First-principles data

Task: estimate the rev-vdW-DF2//r²SCAN+rVV10 result for the reaction O-H* + Hf(OiPr)4 → O-Hf(OiPr)3* + iPrOH (Hf(OiPr)4 = tetraisopropoxohafnium) on amorphous SiO2 surface bearing 4.1 OH groups per nm² (1.45 nm² supercell) (remark: not checked against measurements; one patch of a glass that a learned potential made; the slab has a lower form).
Answer: ΔE, separated reactants → adsorbed products -1.93 eV, net reaction energy with reactants and products at infinite separation -1.12 eV and byproduct desorption energy, E_des 0.81 eV

Task: estimate the rev-vdW-DF2 result for the reaction Ru(EtCp)(dmpd)* + O* → Ru(CH3C(CH2)CC(CH2)CH3)(EtCp)* + OH* on Ru(10-11) (dmpd: 2,4-dimethylpentadienyl) (remark: this method puts whole depositions too far uphill).
Answer: surface reaction energy ΔE, each adsorbate in its own cell -2.50 eV

Q: What does rev-vdW-DF2 give for the decomposition of chemisorbed or physisorbed SiCl2CH2CHCH2 to surface-bound SiClCH2CHCH2 and Cl on Ni/Si-terminated NiSi(111) (remark: not checked against measurements; the surface itself rearranges)?
A: The surface reaction energy ΔE, each adsorbate in its own cell is -0.55 eV.

Task: estimate the r²SCAN+rVV10//rev-vdW-DF2 result for the reaction CH2NH* → CH2N* + H* on Mo(111) (remark: not checked against measurements).
Answer: surface reaction energy ΔE, each adsorbate in its own cell -0.35 eV

Q: What does r²SCAN+rVV10 give for the reaction OH* + APTES → C9H22NO3Si* + H2O (APTES = (3-aminopropyl)triethoxysilane) on amorphous Al2O3 surface bearing 7.2 OH groups per nm² (1.11 nm² supercell) (remark: not checked against measurements; one patch of a glass that a learned potential made; the slab has a lower form)?
A: The ΔE, separated reactants → adsorbed products is -1.51 eV, the net reaction energy with reactants and products at infinite separation is -0.50 eV and the byproduct desorption energy, E_des is 1.01 eV.

Q: What does RPBE//rev-vdW-DF2 give for the reaction Rh(C2H4)2(Cp)* + O* → Rh(cyclo[CCHCHCHCH])(C2H4)2* + OH* on Rh(211) (remark: this method puts whole depositions too far uphill)?
A: The surface reaction energy ΔE, each adsorbate in its own cell is -1.57 eV.

Q: What does ωB97M-V//r²SCAN+rVV10 give for the reaction BuPO3H2 → O2P(OH)Bu* + H* (by O-H scission; BuPO3H2 = butylphosphonic acid) on amorphous TiO2 surface bearing 4.1 OH groups per nm² (1.46 nm² supercell) (remark: not checked against measurements; one patch of a glass that a learned potential made)?
A: The ΔE, separated reactants → adsorbed products is -2.39 eV.

Task: estimate the rev-vdW-DF2 result for the reaction Ir(MeCp)* + H* → Ir* + MeCpH* on Ir(111) (MeCpH: 1-methylcyclopentadiene) (remark: this method puts whole depositions too far uphill).
Answer: surface reaction energy ΔE, each adsorbate in its own cell 1.05 eV

Q: What does optB88-vdW//rev-vdW-DF2 give for the reaction AlH3Cl* → AlH3* + Cl* on Cu(111) (remark: this method puts whole depositions too far uphill)?
A: The surface reaction energy ΔE, each adsorbate in its own cell is 0.43 eV.

Q: What does r²SCAN+rVV10//rev-vdW-DF2 give for the surface reaction H2O(ads) + F(ads) → HF(ads) + OH(ads) on W(110) (remark: not checked against measurements)?
A: The surface reaction energy ΔE, each adsorbate in its own cell is 0.29 eV.

Q: What does ωB97M-V//r²SCAN+rVV10 give for the etch step *Hf + *OH + HF(g) + NH3(g) → *Hf-F + H2O(g) + NH3(g) (HF turning OH into H2O, with NH3 as the proton's relay) on hydroxylated m-HfO2(-111) (2.3 terminal OH/nm², 2.3 bridging OH/nm², 2.3 H2O/nm²) (1.31 nm² surface cell) (remark: not checked against measurements; the product is barely a minimum)?
A: The energy change from the separated reactants to the products as adsorbed, desorption not included is -1.96 eV.

Q: What does RPBE//rev-vdW-DF2 give for SiFI3* → SiFI2* + I* on the Si-terminated (10-11) surface of hexagonal MoSi2 (remark: not checked against measurements; an adsorbate has partly split; the surface itself rearranges)?
A: The surface reaction energy ΔE, each adsorbate in its own cell is -0.92 eV.

Task: estimate the rev-vdW-DF2 result for the reaction Ta((CH3)3CN)(N(CH3)2)(NH2)* → Ta((CH3)3CN)(N(CH3)2)* + NH2* on N-terminated ε-TaN(10-11) (remark: this method puts whole depositions too far uphill).
Answer: surface reaction energy ΔE, each adsorbate in its own cell -0.25 eV

Task: estimate the r²SCAN+rVV10//rev-vdW-DF2 result for the reaction Rh(CH3CH(CH2)CH3)Cl2* → Rh(CH3C(CH2)CH3)Cl2* + H* on Al/Rh-terminated RhAl(110) (remark: this method puts whole depositions too far uphill).
Answer: surface reaction energy ΔE, each adsorbate in its own cell -0.49 eV

Task: estimate the rev-vdW-DF2 result for HCHO* → CH2* + O* on Pt(111) (remark: not checked against measurements).
Answer: surface reaction energy ΔE, each adsorbate in its own cell 0.19 eV

Task: estimate the optB88-vdW//rev-vdW-DF2 result for the elementary step Ta(CH3)3Cl2(ads) + Si(ads) → Ta(CH3)3Cl(ads) + SiCl(ads) on the Si-terminated (10-12) surface of TaSi2 (remark: this method puts whole depositions too far uphill).
Answer: surface reaction energy ΔE, each adsorbate in its own cell 0.05 eV

Task: estimate the RPBE//rev-vdW-DF2 result for the reaction Co(tmeda)Cl2* + SiH3* → Co(tmeda)Cl* + SiH3Cl* on Co/Si-terminated CoSi(100) (tmeda: tetramethylethylenediamine) (remark: this method puts whole depositions too far uphill).
Answer: surface reaction energy ΔE, each adsorbate in its own cell 0.11 eV